Computed values

Q: What does binary-encounter-Bethe (BEB) theory on G0W0 levels//ωB97X-D3(BJ) give for gaseous NbCl4(NEtMe) (name: tetrachloro(ethylmethylamido)niobium) (remark: not checked against measurements)?
A: The peak total electron-impact ionization cross section is 29.5 Å² and the electron energy at the peak of the ionization cross section is 70 eV.

Q: What does binary-encounter-Bethe (BEB) theory on G0W0 levels//ωB97X-D3(BJ) give for gaseous La(NHMe)3 (name: tris(methylamido)lanthanum) (remark: not checked against measurements)?
A: The peak total electron-impact ionization cross section is 24.9 Å² and the electron energy at the peak of the ionization cross section is 70 eV.

Task: estimate the binary-encounter-Bethe (BEB) theory on G0W0 levels//ωB97X-D3(BJ) result for gaseous Si(NHSiMe3) (name: (trimethylsilylamido)silicon) (remark: this method missed its lab check).
Answer: peak total electron-impact ionization cross section 19.5 Å²

Q: What does binary-encounter-Bethe (BEB) theory on Hartree-Fock orbitals with an ωB97M-V threshold give for gaseous SnClI3 (name: chlorotriiodotin) (remark: this method missed its lab check)?
A: The peak total electron-impact ionization cross section is 21.1 Å².

Task: estimate the binary-encounter-Bethe (BEB) theory on G0W0 levels//ωB97X-D3(BJ) result for gaseous PO(OH) (name: hydroxooxophosphorus) (remark: this method missed its lab check).
Answer: peak total electron-impact ionization cross section 6.34 Å²

Q: What does binary-encounter-Bethe (BEB) theory on Hartree-Fock orbitals with an ωB97M-V threshold give for gaseous Sc(OH)(OEt)2 (name: diethoxo(hydroxo)scandium) (remark: not checked against measurements)?
A: The peak total electron-impact ionization cross section is 18.8 Å² and the electron energy at the peak of the ionization cross section is 84 eV.

Q: What does binary-encounter-Bethe (BEB) theory on Hartree-Fock orbitals with an ωB97M-V threshold give for gaseous P(SH)3 (name: tris(sulfanyl)phosphine) (remark: this method missed its lab check)?
A: The peak total electron-impact ionization cross section is 15.2 Å².

Q: What does binary-encounter-Bethe (BEB) theory on G0W0 levels//ωB97X-D3(BJ) give for gaseous YCl2(SH) (name: dichloro(sulfanyl)yttrium) (remark: not checked against measurements)?
A: The peak total electron-impact ionization cross section is 15.6 Å² and the electron energy at the peak of the ionization cross section is 64 eV.

Task: estimate the binary-encounter-Bethe (BEB) theory on G0W0 levels//ωB97X-D3(BJ) result for gaseous Mg(OMe) (name: methoxomagnesium) (remark: this method missed its lab check).
Answer: peak total electron-impact ionization cross section 8.54 Å²

Q: What does binary-encounter-Bethe (BEB) theory on G0W0 levels//ωB97X-D3(BJ) give for gaseous WSF3 (name: trifluorosulfidotungsten) (remark: not checked against measurements)?
A: The peak total electron-impact ionization cross section is 11.4 Å² and the electron energy at the peak of the ionization cross section is 89 eV.

Q: What does binary-encounter-Bethe (BEB) theory on G0W0 levels//ωB97X-D3(BJ) give for gaseous ScCl3(NH3) (name: amminetrichloroscandium) (remark: not checked against measurements)?
A: The peak total electron-impact ionization cross section is 17.1 Å² and the electron energy at the peak of the ionization cross section is 70 eV.

Q: What does binary-encounter-Bethe (BEB) theory on Hartree-Fock orbitals with an ωB97M-V threshold give for gaseous i-C3F7I (name: heptafluoro-2-iodopropane) (remark: this method missed its lab check)?
A: The peak total electron-impact ionization cross section is 14.4 Å².

Task: estimate the binary-encounter-Bethe (BEB) theory on G0W0 levels//ωB97X-D3(BJ) result for gaseous TaF5(C2H4) (name: (ethylene)pentafluorotantalum) (remark: not checked against measurements).
Answer: peak total electron-impact ionization cross section 14.5 Å² and electron energy at the peak of the ionization cross section 102 eV

Task: estimate the binary-encounter-Bethe (BEB) theory on G0W0 levels//ωB97X-D3(BJ) result for gaseous ZnMe(NMe2) (name: (dimethylamido)(methyl)zinc) (remark: this method missed its lab check).
Answer: peak total electron-impact ionization cross section 14.9 Å²

Q: What does binary-encounter-Bethe (BEB) theory on Hartree-Fock orbitals with an ωB97M-V threshold give for gaseous MoCl(NCMe)2 (name: bis(acetonitrile)chloromolybdenum) (remark: not checked against measurements)?
A: The peak total electron-impact ionization cross section is 19.4 Å².

Q: What does binary-encounter-Bethe (BEB) theory on G0W0 levels//ωB97X-D3(BJ) give for gaseous LaOBr (name: bromooxolanthanum) (remark: not checked against measurements)?
A: The peak total electron-impact ionization cross section is 13.0 Å² and the electron energy at the peak of the ionization cross section is 66 eV.

Q: What does binary-encounter-Bethe (BEB) theory on G0W0 levels//ωB97X-D3(BJ) give for gaseous MoCl5(hmds) (name: (bis(trimethylsilyl)amido)pentachloromolybdenum) (remark: not checked against measurements)?
A: The peak total electron-impact ionization cross section is 51.4 Å² and the electron energy at the peak of the ionization cross section is 68 eV.

Q: What does binary-encounter-Bethe (BEB) theory on G0W0 levels//ωB97X-D3(BJ) give for gaseous As(OEt)3 (name: triethoxyarsine) (remark: this method missed its lab check)?
A: The peak total electron-impact ionization cross section is 26.5 Å².

Task: estimate the binary-encounter-Bethe (BEB) theory on G0W0 levels//ωB97X-D3(BJ) result for gaseous Pd(OH) (name: hydroxopalladium) (remark: not checked against measurements).
Answer: peak total electron-impact ionization cross section 9.39 Å² and electron energy at the peak of the ionization cross section 82 eV

Q: What does binary-encounter-Bethe (BEB) theory on Hartree-Fock orbitals with an ωB97M-V threshold give for gaseous SiF3(NH3) (name: amminetrifluorosilicon) (remark: this method missed its lab check)?
A: The peak total electron-impact ionization cross section is 8.06 Å².

Task: estimate the binary-encounter-Bethe (BEB) theory on G0W0 levels//ωB97X-D3(BJ) result for gaseous PbCl3 (name: lead trichloride) (remark: this method missed its lab check; too low, as an outer core shell is left out).
Answer: peak total electron-impact ionization cross section 14.4 Å²

Q: What does binary-encounter-Bethe (BEB) theory on Hartree-Fock orbitals with an ωB97M-V threshold give for gaseous GeCl2(NEtMe) (name: dichloro(ethylmethylamido)germanium) (remark: this method missed its lab check; its ionization threshold is unsure)?
A: The peak total electron-impact ionization cross section is 19.0 Å².

Task: estimate the binary-encounter-Bethe (BEB) theory on G0W0 levels//ωB97X-D3(BJ) result for gaseous Co(MeCp)(CO)2 (name: dicarbonyl(methylcyclopentadienyl)cobalt) (remark: not checked against measurements).
Answer: peak total electron-impact ionization cross section 24.4 Å² and electron energy at the peak of the ionization cross section 86 eV

Q: What does binary-encounter-Bethe (BEB) theory on G0W0 levels//ωB97X-D3(BJ) give for gaseous Co(CO)(NO)(OH2) (name: aqua(carbonyl)(nitrosyl)cobalt) (remark: not checked against measurements; spin-contaminated)?
A: The peak total electron-impact ionization cross section is 13.8 Å² and the electron energy at the peak of the ionization cross section is 98 eV.

Task: estimate the binary-encounter-Bethe (BEB) theory on G0W0 levels//ωB97X-D3(BJ) result for gaseous Te(NH2)(NEtMe) (name: amido(ethylmethylamido)tellurium) (remark: this method missed its lab check).
Answer: peak total electron-impact ionization cross section 20.0 Å²

Q: What does binary-encounter-Bethe (BEB) theory on Hartree-Fock orbitals with an ωB97M-V threshold give for gaseous InEt (name: ethylindium) (remark: this method missed its lab check)?
A: The peak total electron-impact ionization cross section is 10.6 Å².

Task: estimate the binary-encounter-Bethe (BEB) theory on G0W0 levels//ωB97X-D3(BJ) result for gaseous AsH3 (name: arsine) (remark: this method missed its lab check).
Answer: peak total electron-impact ionization cross section 5.48 Å²

Q: What does binary-encounter-Bethe (BEB) theory on G0W0 levels//ωB97X-D3(BJ) give for gaseous SnMe3(CH2tBu) (name: trimethyl(neopentyl)tin) (remark: this method missed its lab check)?
A: The peak total electron-impact ionization cross section is 29.1 Å².

Q: What does binary-encounter-Bethe (BEB) theory on G0W0 levels//ωB97X-D3(BJ) give for gaseous Ru(PF3)3 (name: tris(trifluorophosphine)ruthenium) (remark: not checked against measurements; a ground state's spin is unsure)?
A: The peak total electron-impact ionization cross section is 24.0 Å² and the electron energy at the peak of the ionization cross section is 100 eV.

Q: What does binary-encounter-Bethe (BEB) theory on G0W0 levels//ωB97X-D3(BJ) give for gaseous Ti(OEt)2 (name: diethoxotitanium) (remark: not checked against measurements)?
A: The peak total electron-impact ionization cross section is 20.2 Å² and the electron energy at the peak of the ionization cross section is 78 eV.

Task: estimate the binary-encounter-Bethe (BEB) theory on G0W0 levels//ωB97X-D3(BJ) result for gaseous AlH2 (name: aluminium dihydride) (remark: this method missed its lab check).
Answer: peak total electron-impact ionization cross section 4.88 Å²

Task: estimate the binary-encounter-Bethe (BEB) theory on G0W0 levels//ωB97X-D3(BJ) result for gaseous AlMe(NMe2)2 (name: bis(dimethylamido)(methyl)aluminium) (remark: this method missed its lab check).
Answer: peak total electron-impact ionization cross section 23.8 Å²